Simulation summary

r²SCAN predicts that a lead-on-indium substitution (PbIn) in TiCu₉In₂ (R-3m) (1 of 8 replaced) has a unit-cell parameter a of 4.876 Å, a lattice parameter c of 24.24 Å, a mean distance between the dopant and its 16 nearest neighbours of 3.021 Å and a change in cell volume per atom of 0.770 %.
r²SCAN gives ordered Ag₂Se₀.₂₅Te₀.₇₅ (P1) a unit-cell parameter a of 4.669 Å, a cell parameter along the b axis of 7.341 Å and a lattice parameter c of 8.223 Å.